According to HSE06 on r2SCAN geometries, an In atom (bonded to 6 O at 2.07 to 2.35 Å) in a-InGaZnO₄ model prepared by cooling at 270 K/ps (pristine, quenched model 1) (remark: such values missed their lab check, which had only other elements; a learned potential made the glass) has a quadrupole coupling C_Q of ¹¹⁵In of -315 MHz.
At the r2SCAN level, an In atom (bonded to 5 O; 3.40 Å from the defect) at an O vacancy holding one H (charge +1; as H on metal; the missing O was bonded to 2 In, 1 Ga and 1 Zn; nearest metals Zn at 1.8 Å, In at 2.0 Å, In at 2.1 Å, Ga at 2.8 Å and Ga at 3.5 Å) in amorphous In-Ga-Zn oxide (In:Ga:Zn = 3:1:2) (remark: such values missed their lab check, which had only other elements; a learned potential made the glass) shows a quadrupole coupling C_Q of ¹¹⁵In of -268 MHz and a field-gradient asymmetry η of 0.57.
According to HSE06 on r2SCAN geometries, an In atom (bonded to 5 O; 4.00 Å from the defect) at an O vacancy holding one H (charge -1; as H on metal; the missing O was bonded to 3 In; nearest metals In at 1.9 Å, In at 2.2 Å, In at 2.4 Å, In at 2.5 Å and Ga at 3.6 Å) in amorphous In-Ga-Zn oxide (In:Ga:Zn = 5:1:6) (remark: such values missed their lab check, which had only other elements; a learned potential made the glass; it may ionize in a larger cell; metals trap two of the electrons, and in HSE06 such forms are almost never as stable as charge +1; includes a lasting rearrangement of the glass) has a quadrupole coupling C_Q of ¹¹⁵In of -189 MHz.
At the r2SCAN level, an In atom (bonded to 6 O; 3.61 Å from the defect) at an O vacancy (charge 0; the missing O was bonded to 2 In and 1 Ga; nearest metals Ga at 1.6 Å, In at 2.2 Å, In at 2.6 Å, Ga at 3.0 Å and In at 3.6 Å) in amorphous In-Ga-O with In:Ga = 3:1 (remark: such values missed their lab check, which had only other elements; a learned potential made the glass) shows a quadrupole coupling C_Q of ¹¹⁵In of -100 MHz and a field-gradient asymmetry η of 0.76.
At the HSE06 on r2SCAN geometries level, an In atom (bonded to 4 O at 2.03 to 2.08 Å) in non-crystalline In–Ga–Zn oxide with [In]:[Ga]:[Zn] = 2:2:1 (pristine, quenched model 6) (remark: such values missed their lab check, which had only other elements; a learned potential made the glass) shows a quadrupole coupling C_Q of ¹¹⁵In of -240 MHz.
According to LAK on r2SCAN geometries, an In atom (bonded to 6 O; 2.78 Å from the defect) at interstitial H (charge -1; as a hydroxyl; nearest metals In at 2.8 Å, In at 2.8 Å, In at 2.9 Å, In at 3.0 Å and In at 3.1 Å) in non-crystalline In–Ga–Zn oxide with [In]:[Ga]:[Zn] = 2:1:1 (remark: such values missed their lab check, which had only other elements; a learned potential made the glass; it may ionize in a larger cell; metals trap two of the electrons, and in HSE06 such forms are almost never as stable as charge +1; includes a lasting rearrangement of the glass) has a quadrupole coupling C_Q of ¹¹⁵In of -299 MHz.
According to HSE06 on r2SCAN geometries, an In atom (bonded to 4 O; to 5 O without the defect; 2.93 Å from the defect) at an O vacancy holding one H (charge +1; as H on metal; the missing O was bonded to 2 In and 1 Ga; nearest metals Ga at 1.6 Å, In at 2.1 Å, In at 2.9 Å, In at 3.1 Å and Ga at 3.2 Å) in non-crystalline In–Ga–Zn oxide with [In]:[Ga]:[Zn] = 4:2:3 (remark: such values missed their lab check, which had only other elements; a learned potential made the glass) has a quadrupole coupling C_Q of ¹¹⁵In of 269 MHz.
At the r2SCAN with semicore states level, an In atom (bonded to 6 O at 2.06 to 2.35 Å) in amorphous In-Ga-O with In:Ga = 2:1 (pristine, quenched model 2) (remark: such values missed their lab check, which had only other elements; a learned potential made the glass) shows a quadrupole coupling C_Q of ¹¹⁵In of 116 MHz.